Calculated properties

Ba3AuIn [Fmmm] | DFT (r2SCAN) | n(Ba 5p) per atom summed over filled states 6.0 | centre of gravity of the occupied Ba 5p states with respect to the Fermi energy -14.38 eV | n(Au 5d) per atom summed over filled states 9.8 | centre of gravity of the occupied Au 5d states with respect to the Fermi energy -4.67 eV | n(In 5s) per atom summed over filled states 1.5 | centre of gravity of the occupied In 5s states with respect to the Fermi energy -4.94 eV